{"formula": "Mo₆₀Si₁₅O₂₅ (amorphous)", "case": "liquid-quenched", "xc": "LDA on PBEsol geometries", "remark": "a learned potential made the glass", "total DOS per atom at the Fermi energy [states/(eV atom)]": 0.54}